cubic NaAg<sub>3</sub>SiSe<sub>4</sub> [No. 215]; evGW0@r2SCAN; calculated bandgap energy: 1.87 eV
cubic K<sub>2</sub>ZrTeO<sub>6</sub> [No. 225]; r2SCAN+D3(BJ); calculated bandgap energy: 3.14 eV
rhombohedral thallium bismuth telluride [No. 160]; HISS; calculated bandgap energy: 1.02 eV
rhombohedral strontium tellurate [No. 166]; QSGW; calculated bandgap energy: 2.17 eV
tetragonal SrMgPtGe<sub>2</sub> [No. 119], +1.5% biaxial strain in the (001) plane; BEEF-vdW; calculated bandgap energy: 0.00 eV
trigonal Cs<sub>2</sub>AgRhCl<sub>6</sub> [No. 164], +2% biaxial strain in the (10-10) plane, other dimensions held; DD-RSH-CAM+SOC; calculated bandgap energy: 5.33 eV
tetragonal GdTeSe<sub>2</sub>O [No. 129], on the lattice of LaTeSe2O; r2SCAN; calculated bandgap energy: 0.00 eV
Ge2STe [R3m], at 4 GPa; r2SCAN+rVV10; calculated bandgap energy: 0.33 eV